Within r2SCAN+rVV10, an unsupported (101) nanosheet comprising 8 cationic layers of orthorhombic Pca21-ZrO<sub>2</sub> (polar along c, each face carrying 1 NH in place of 1 O per 37 Å²) (remark: not checked against measurements) is found to have an energy of the crystal that it was cut from relative to the bulk monoclinic (P21/c) phase of 34.8 meV per cation.
Within HSE06 on r2SCAN+rVV10 geometries, a suspended 8-cation-layer-thick membrane cut parallel to the (010) plane of polar orthorhombic HfO<sub>2</sub> (Pmn2_1) (indices defined for lattice constants 3.4, 5.1, 3.8 Å, nothing adsorbed) (remark: not checked against measurements) is found to have an energy of the crystal that it was cut from relative to the bulk monoclinic (P21/c) phase of 135.6 meV per cation.
Within r2SCAN+rVV10, a free-standing (110) slab of tetragonal (P42/nmc) Hf<sub>0.5</sub>Zr<sub>0.5</sub>O<sub>2</sub> with 6 cation layers (cations ordered in alternating Hf and Zr planes, 2 HF added to each face of the 26 Å² surface cell, Miller indices for a 3.6 × 3.6 × 5.2 Å cell) (remark: not checked against measurements) is found to have an energy of the crystal that it was cut from relative to the bulk monoclinic (P21/c) phase of 94.9 meV per cation.